Computed values

| Crystal | System | Theory | Result |
|---|---|---|---|
| third intermediate in the aqueous cleavage of the Si-N bond of Si(OSiH3)(NH2)2-NHSiH3 (a cluster model of silicon oxynitride) by HF with H3O⁺ | 3 further explicit waters, etchant at 1 mol/L, its parts already together, associative path; at this point: adduct | B3LYP-D4/C-PCM | Si-N distance (bond to the leaving group) 1.794 Å; Si-F distance (new bond) 1.708 Å; angle between the new bond and the bond to the leaving group 172 degrees |
| first transition state in the aqueous cleavage of the Si-N bond of Si(NH2)2F-NHSiH3 (a cluster model of silicon nitride) by NH2OH (by its O) | 3 further explicit waters, etchant at 1 mol/L, associative path; at this point: Si-O forms | B3LYP-D4/C-PCM | Si-N distance (bond to the leaving group) 1.708 Å; magnitude of the imaginary frequency 72 cm-1; Si-O distance (forming bond) 2.800 Å; angle between the forming bond and the bond to the leaving group 80 degrees |
| the fifth transition state in the aqueous cleavage of the Si-N bond of Si(NH2)3-NHSiH3 (a cluster model of silicon nitride) by H3PO4 | 3 further explicit waters, etchant at 1 mol/L, associative path; at this point: Si-N breaks | B3LYP-D4/C-PCM | Si-N distance (bond to the leaving group) 2.838 Å; magnitude of the imaginary frequency 95 cm-1 |
| first TS of Si-N bond scission by the HF2⁻ ion in aqueous solution (Si(NHSiH3)2(NH2)-NH2 cluster model of silicon nitride) | 3 further explicit waters, etchant at 1 mol/L, associative path; at this point: Si-F forms | B3LYP-D4/C-PCM | Si-N distance (bond to the leaving group) 1.717 Å; magnitude of the imaginary frequency 86 cm-1; Si-F distance (forming bond) 2.440 Å; angle between the forming bond and the bond to the leaving group 79 degrees |
| gas-phase reaction Si(CH3)3(NHSi(CH3)3) + cyclo[OSiH2OSiH2OSiH2] → Si(CH3)3(NHSiH2OSiH2OSiH2OSi(CH3)3) | second reactant: a molecular model of a siloxane ring of three Si; surface modeled: silica | ωB97X-D3(BJ) | Si-N distance (broken bond, in the product) 4.02 Å; Si-N Mayer bond order (broken bond, in the product) 0.00; Si-O distance (new bond in the product) 1.67 Å; Si-O Mayer bond order (new bond in the product) 1.00; Si-N distance (new bond in the product) 1.70 Å; Si-N Mayer bond order (new bond in the product) 1.15 |
| first transition state in the aqueous cleavage of the Si-N bond of SiF3-NH2 (a cluster model of silicon nitride) by HF with H3O⁺ | 3 further explicit waters, etchant at 1 mol/L, its parts already together, associative path; at this point: Si-F forms and 2 H transfers | B3LYP-D4/C-PCM | Si-N distance (bond to the leaving group) 1.702 Å; magnitude of the imaginary frequency 89 cm-1; Si-F distance (forming bond) 2.412 Å; angle between the forming bond and the bond to the leaving group 79 degrees |
| the third transition state in the aqueous cleavage of the Si-N bond of SiF3-N(SiH3)2 (a cluster model of silicon nitride) by HF with H3PO4 | 3 further explicit waters, etchant at 1 mol/L, its parts already together, associative path; at this point: Si-O forms | B3LYP-D4/C-PCM | Si-N distance (bond to the leaving group) 1.942 Å; magnitude of the imaginary frequency 48 cm-1; Si-O distance (forming bond) 2.988 Å; angle between the forming bond and the bond to the leaving group 94 degrees |
| fourth transition state in the aqueous cleavage of the Si-N bond of Si(NH2)F2-NH2 (a cluster model of silicon nitride) by water | 3 further explicit waters, in pure water, associative path; at this point: Si-N breaks | B3LYP-D4/C-PCM | Si-N distance (bond to the leaving group) 3.172 Å; magnitude of the imaginary frequency 83 cm-1 |
| second intermediate in the aqueous cleavage of the Si-N bond of Si(NH2)2(OH)-NHSiH3 (a cluster model of silicon nitride) by HF with H3O⁺ | 3 further explicit waters, etchant at 1 mol/L, its parts already together, associative path; at this point: adduct | B3LYP-D4/C-PCM | Si-N distance (bond to the leaving group) 1.718 Å; Si-F distance (new bond) 1.644 Å; angle between the new bond and the bond to the leaving group 119 degrees |
| transition state 1 of the Si(NH2)3-NHCH3 + OH⁻ reaction in water (Si–N scission, cluster model of SiCN) | 3 further explicit waters, etchant at 1 mol/L, associative path; at this point: Si-O forms | B3LYP-D4/C-PCM | Si-N distance (bond to the leaving group) 1.777 Å; magnitude of the imaginary frequency 142 cm-1; Si-O distance (forming bond) 2.531 Å; angle between the forming bond and the bond to the leaving group 173 degrees |
| fifth transition state in the aqueous cleavage of the Si-N bond of Si(NH2)2F-NHSiH3 (a cluster model of silicon nitride) by HCl | 3 further explicit waters, etchant at 1 mol/L, its parts already together, associative path; at this point: Si-N breaks | B3LYP-D4/C-PCM | Si-N distance (bond to the leaving group) 2.670 Å; magnitude of the imaginary frequency 117 cm-1 |
| the second intermediate in the aqueous cleavage of the Si-N bond of Si(NHSiH3)2(OH)-NHSiH3 (a cluster model of silicon nitride) by NH2OH (by its O) | 3 further explicit waters, etchant at 1 mol/L, associative path; at this point: adduct | B3LYP-D4/C-PCM | Si-N distance (bond to the leaving group) 1.732 Å |